Simulation summary

1. NaK2Cs3As2 (C2/m, No. 12): r2SCAN mean bond length at the Na site for 2-fold coordination 2.794 Å, mean bond length at the K site for 2-fold coordination 3.306 Å